{"formula": "Sn6SiO8", "sg": "I-4m2", "case": "Zr substituting for Sn, 1 in 12", "xc": "HSE06", "theoretical ε(lowest unoccupied) − ε(highest occupied) [eV]": 0.000, "largest single-site spin moment (m_max) [μ_B]": 0.000}
{"formula": "rhombohedral barium zinc oxide (Ba3ZnO4)", "sg": "R-3c, No. 167", "case": "neutral missing Ba atom (VBa), 32-atom cell", "xc": "DD-RSH-CAM", "theoretical ε(lowest unoccupied) − ε(highest occupied) [eV]": 2.748, "total magnetic moment per cell [μ_B]": 2, "largest single-site spin moment (m_max) [μ_B]": 0.903}
{"formula": "trigonal W2Mo2S5Te3", "sg": "P3m1, No. 156", "xc": "PBEsol", "theoretical ε(lowest unoccupied) − ε(highest occupied) [eV]": 0.000}
{"formula": "tetragonal Mg-Hf-Ir compound MgHfIr2", "sg": "P4/mmm, No. 123", "xc": "HSE06", "theoretical ε(lowest unoccupied) − ε(highest occupied) [eV]": 0.000}
{"formula": "monoclinic Hg3Zn5S4Te4", "sg": "Pm, No. 6", "case": "Cl-for-Te substitution (ClTe) (site 4 of 4), 1 in 8", "xc": "PBEsol", "theoretical ε(lowest unoccupied) − ε(highest occupied) [eV]": 0.000}
{"formula": "RuAl2", "sg": "Fddd", "case": "Y substituting for Ru, 1 in 8", "xc": "r²SCAN+D3(BJ)-ATM", "theoretical ε(lowest unoccupied) − ε(highest occupied) [eV]": 0.000}
{"formula": "monoclinic chromium fluoride (CrF5)", "sg": "C2/c, No. 15", "case": "neutral Cu interstitial defect (Cu_i), 36-atom cell", "xc": "HSE06", "theoretical ε(lowest unoccupied) − ε(highest occupied) [eV]": 0.485, "total magnetic moment per cell [μ_B]": 11, "largest single-site spin moment (m_max) [μ_B]": 1.669}
{"formula": "Ge6SSe3Te2", "sg": "P1", "case": "Bi substituting for Te (site 2 of 2), 1 in 8", "xc": "HSE06", "theoretical ε(lowest unoccupied) − ε(highest occupied) [eV]": 0.000}
{"formula": "tetragonal indium gallium aluminum antimonide (In2Ga2AlSb5)", "sg": "I-4m2, No. 119", "case": "Zn-for-Ga substitution (ZnGa), 1 in 6", "xc": "rVV10", "theoretical ε(lowest unoccupied) − ε(highest occupied) [eV]": 0.000}
{"formula": "monoclinic calcium aluminum oxide (CaAl2O4)", "sg": "P21/m, No. 11", "case": "K-for-Ca substitution (KCa), 1 in 4", "xc": "revM06", "theoretical ε(lowest unoccupied) − ε(highest occupied) [eV]": 0.000}
{"formula": "monoclinic indium gallium aluminum antimonide (In3Ga4AlSb8)", "sg": "Pm, No. 6", "case": "Se-for-Sb substitution (SeSb) (site 1 of 8), 1 in 16", "xc": "HSE06", "theoretical ε(lowest unoccupied) − ε(highest occupied) [eV]": 0.000}
{"formula": "Sn2Te2Se", "case": "P-for-Se substitution (PSe) in a sheet, 1 in 7", "xc": "HSE06", "theoretical ε(lowest unoccupied) − ε(highest occupied) [eV]": 0.000}
{"formula": "ZnGaBi", "sg": "F-43m", "case": "neutral Zn-on-Bi antisite, 24-atom cell", "xc": "r²SCAN", "theoretical ε(lowest unoccupied) − ε(highest occupied) [eV]": 0.000}
{"formula": "trigonal V2CrS4Se2", "sg": "P3m1, No. 156", "case": "P-for-Se substitution (P_Se) (site 2 of 2), 1 in 8", "xc": "r²SCAN+rVV10", "remark": "doubtful: the moment doesn't fit the electron count, so bands are partly filled on this k-mesh", "theoretical ε(lowest unoccupied) − ε(highest occupied) [eV]": 0.000}
{"formula": "chalcopyrite CuGaTe2", "sg": "I-42d, No. 122", "case": "Cl-for-Te substitution (ClTe), 1 in 16", "xc": "LDA", "theoretical ε(lowest unoccupied) − ε(highest occupied) [eV]": 0.000}
{"formula": "tetragonal nickel tantalum oxide (NiTa2O6)", "sg": "P42/mnm, No. 136", "case": "Ru-for-Ni substitution (RuNi), 1 in 4", "xc": "HSE06", "theoretical ε(lowest unoccupied) − ε(highest occupied) [eV]": 2.173, "total magnetic moment per cell [μ_B]": 6, "largest single-site spin moment (m_max) [μ_B]": 1.761}
{"formula": "CrZnSF5", "sg": "P1", "case": "neutral O interstitial, 32-atom cell", "xc": "PBEsol", "theoretical ε(lowest unoccupied) − ε(highest occupied) [eV]": 0.493}
{"formula": "trigonal thallium chromium osmium oxide (TlCrOsO6)", "sg": "P312, No. 149", "case": "neutral Tl self-interstitial (Tl_i), 27-atom cell", "xc": "LDA", "remark": "doubtful: the moment doesn't fit the electron count, so bands are partly filled on this k-mesh", "theoretical ε(lowest unoccupied) − ε(highest occupied) [eV]": 0.000}
{"formula": "orthorhombic barium copper oxide (BaCu3O4)", "sg": "Cmmm, No. 65", "case": "Se-for-Cu substitution (SeCu) (site 2 of 2), 1 in 12", "xc": "vdW-DF2", "remark": "doubtful: the moment doesn't fit the electron count, so bands are partly filled on this k-mesh", "theoretical ε(lowest unoccupied) − ε(highest occupied) [eV]": 0.000}
{"formula": "Hf3S2SeTe3", "case": "neutral missing S atom (VS) in a sheet, 36-atom cell", "xc": "r²SCAN+D3(BJ)", "theoretical ε(lowest unoccupied) − ε(highest occupied) [eV]": 0.000}
{"formula": "monoclinic Ag4Cd2Sn2Te7Se", "sg": "Cm, No. 8", "case": "middle pair", "xc": "GAM", "theoretical ε(lowest unoccupied) − ε(highest occupied) [eV]": 0.000}
{"formula": "triclinic scandium telluride (Sc2Te3)", "sg": "P-1, No. 2", "case": "Bi-for-Te substitution (BiTe) (4-fold site), 1 in 18", "xc": "vdW-DF3-opt1", "theoretical ε(lowest unoccupied) − ε(highest occupied) [eV]": 0.000}
{"formula": "NbSi7N8O4", "sg": "P1", "case": "close pair", "xc": "HISS", "theoretical ε(lowest unoccupied) − ε(highest occupied) [eV]": 2.555}
{"formula": "trigonal potassium yttrium vanadium oxide (K3YV2O8)", "sg": "P-3m1, No. 164", "case": "Cl-for-O substitution (Cl_O) (2-fold site), 4.17% Cl", "xc": "GW (G0W0 from HSE06)", "theoretical ε(lowest unoccupied) − ε(highest occupied) [eV]": 4.037}